Simulation summary

formula, symmetry, case, functional, remark, result, experiment
Be2SiGeAs4, #82, "substitutional Sb impurity at the Si site, site fraction 1/5", DFT (PBE), "doubtful: the moment doesn't fit the electron count, so bands are partly filled on this k-mesh", net μ_spin per cell 0.501 μ_B; maximum site-projected spin moment 0.039 μ_B, -
(001)-oriented W3Mo2Si10 surface, #12, t_film = 14.8 Å, r2SCAN meta-GGA, -, density of states within about 0.2 eV of the Fermi energy 0.351 states/eV per atom, -
Re3S4Cl, #2, -, HSE06@PBE, -, calculated band gap 1.92 eV, -
Hf2N2ClBr, R3m, -, PET-OMat-S+D3(BJ) (machine-learned potential), -, mean atomic volume 17.5 A^3/atom, -
TiSnS4, #10, -, PBE+D3(BJ), -, mean interlayer d-spacing 5.587 Å, -
NbMoSSe3, P3m1, "neutral Nb vacancy, 24-atom cell", PBE+D2, -, density of states within about 0.4 eV of the Fermi energy 0.250 states/eV per atom, -
Ta2V, #139, -, DFT (PBE), -, density of states within about 0.2 eV of the Fermi energy 1.461 states/eV per atom; avg. Fermi velocity v_F 4.130 10⁵ m/s, -
AuCu3-type LuGa3, -, "neutral Lu-on-Ga antisite defect, supercell of 32 atoms, under gallium-rich conditions", MACE-MPA-0 (machine-learned potential), -, formation enthalpy 2.76 eV, -
(100)-oriented MgSb2O6 surface, #136, t_film = 7.1 Å, MS2, -, E_vac − E_VBM 8.39 eV, -
PdTa2Se5, -, "neutral Pd-on-Se antisite defect (next to 3 Ta) in a sheet, 32 atoms per supercell", r2SCAN meta-GGA, doubtful, WF 5.03 eV, -
Sc8AlInN10, #10, -, PET-OMAD-S (machine-learned potential), -, ΔE_f -1.76 eV per atom, -
MoAlGe, P3212, "Ga substituting for Ge, 1 in 9", DFT (PBE), doubtful: it includes the strain energy of another functional's geometry, energy of substitution 0.21 eV, -
C, Fd-3m, "(111) surface, 10.3 Å film, hydrogen-capped", optB88-vdW, -, E_vac − E_VBM 3.68 eV, -
HfZrCrN3, I4mm, "(110) surface, 6.7 Å film", DFT (PBE), -, average nearest-neighbour interatomic distance 2.134 Å; slab thickness between the outermost nuclei 4.647 Å; shortest interatomic distance 2.074 Å, -
In2SeS, P63mc, "sheet, 3 layers", HSE06@PBE, doubtful, E_vac − E_VBM 6.38 eV, -
CsRbSnF6, #156, -, PET-MAD-S 1.6+D3(BJ) (machine-learned potential), without LO-TO splitting, highest optical phonon frequency at Γ 554 cm-1, -
(100)-oriented InGa2P2As surface, #44, t_film = 8.1 Å, DFT (PBE), -, average nearest-neighbour interatomic distance 2.415 Å; slab thickness between the outermost nuclei 6.811 Å; shortest interatomic distance 2.347 Å, -
TiSi, -, "slab model of the (010) surface, t ≈ 8 Å, outermost Ti atoms replaced with Hf", PW91, -, WF 3.55 eV, -
Al4Se3S, #156, "substitutional Sn impurity at the Al site (site 3 of 4), site fraction 1/16", r²SCAN+D3(BJ), -, lattice parameter a 3.699 Å; unit-cell parameter c 16.29 Å; mean distance between the dopant and its 4 nearest neighbours 2.633 Å; ΔV_atom/V_atom -0.191 %, -
(110)-oriented bcc In surface, -, t_film = 10.5 Å, r2SCAN meta-GGA, -, WF 3.85 eV, In (phase not stated): work function = 4.12 eV (polycrystal or average over low-index faces)
TaC, #156, "neutral Ta-site vacancy (site 1 of 5), 30 atoms per supercell", DFT (PBE), -, density of states within about 0.4 eV of the Fermi energy 0.396 states/eV per atom, -
(0001)-oriented VAlBi surface, #151, t_film = 4.8 Å, vdW-DF-cx, -, WF 3.81 eV, -
HfZrCN, R3m, "Se substituting for N, 1 in 7", rSCAN, -, density of states within about 0.4 eV of the Fermi energy 0.245 states/eV per atom, -
hcp Ag, P63/mmc, "Si substituting for Ag, 1 in 36", DFT (PBEsol), -, density of states within about 0.4 eV of the Fermi energy 0.274 states/eV per atom, -